First-principles data

Task: estimate the r2SCAN+rVV10 result for one adsorbed Mo atom on an Ta(110) substrate.
Answer: d_min(adatom–Ta) at the saddle point of the lowest-energy hopping path 2.42 Å, transition-state height above the clean surface's topmost atom, for the lowest-barrier hop 1.82 Å, net atomic charge from Bader analysis at the saddle of the easiest hop -0.41 e and Hirshfeld spin moment (absolute value) of the diffusing adatom at the top of the lowest hopping barrier 0.82 μB